Within r²SCAN+rVV10, CoMo3Te4 (P-1) is found to have a theoretical lowest direct bandgap of 0.25 eV and a theoretical band gap in the presence of spin-orbit coupling of 0.08 eV.
Al₂ZnNaN₃ (Pbam) was studied in r2SCAN meta-GGA, where its theoretical lowest direct bandgap equals 1.79 eV.
Within HSE06 hybrid DFT, Na₅SiP₃ (P2₁/c) is found to have a theoretical lowest direct bandgap of 2.10 eV, a density ρ of 2.08 g/cm^3 and an energy relative to competing phases of -43 meV atom⁻¹.
SrSiF6 (R-3m) was studied in HSE06 hybrid DFT, where its theoretical lowest direct bandgap equals 10.07 eV.